Simulation summary

YS2 (yttrium disulfide) [C2/m, no. 12]
functional: WC
effective mass of electrons: 0.40 m_e